{"compound": "a-HfO2 (6.7 OH/nm²)", "system": "Hf atom (in Cl3Hf; bonded to 3 Cl, and to 2 O of the surface) of the adsorbed product of the step O-H* + HfCl4 → O-HfCl3* + HCl, coverage 0.84 × 10¹⁴ cm⁻²", "method": "HSE06 ΔSCF on r²SCAN+rVV10 geometries", "remark": "its lab check passed, but had no case like this; one small patch, and a learned potential made the glass; the product may have lower forms; less sure for a transition metal in a compound", "Hf 4f7/2 binding energy shift relative to the substrate peak [eV]": 0.72}